Within PBEsol+DMFT, L12 CrPd3 (-1% uniaxial strain along [001]) is found to have a max. long-lived d moment (PM state) of 4.278 μB and a largest instantaneous d-shell moment m_inst of 4.375 μB. Si2CN4 [Aea2] (-0.5% biaxial strain in the (001) plane) was studied in EV93, where its direction-averaged optical dielectric constant equals 3.399 and its isotropically averaged refractive index n(λ → ∞) equals 1.843. GePtO4 [I4_1md, tetragonal] was studied in PBEsol, where its E_form equals -1.16 eV atom⁻¹. Within MACE-MPA-0 (machine-learned potential), Sr2IrZnC [P4/mmm] (remark: without LO-TO splitting) is found to have a highest phonon wavenumber at q = 0 (without LO–TO splitting) of 612 1/cm. NaBaAgSnTeS3 [P1, triclinic] was studied in PBEsol, where its bulk modulus K equals 29 GPa. Ti2GaN [R-3m, rhombohedral] (at 20 GPa) was studied in TM, where its electronic DOS in a window of about ±0.2 eV centered on the Fermi energy equals 0.339 states/eV per atom and its ⟨vF⟩ equals 4.012 10⁵ m/s. MgMn3STe3 [C2, monoclinic] was studied in PBEsol, where its GH equals 10.89 GPa, its isotropic Young's modulus in the Voigt–Reuss–Hill (VRH) scheme equals 29.84 GPa, its max. atomic spin moment ms equals 4.042 μB, its Poisson's ratio (Voigt–Reuss–Hill average) equals 0.370, its polycrystalline longitudinal sound velocity equals 3.353 km s⁻¹ and its aggregate shear-wave velocity VS equals 1.523 km s⁻¹. Within r²SCAN+rVV10, Co4PtNi [P6/mmm] (at 3 GPa) is found to have a total magnetic moment per atom of 1.51 μB per atom.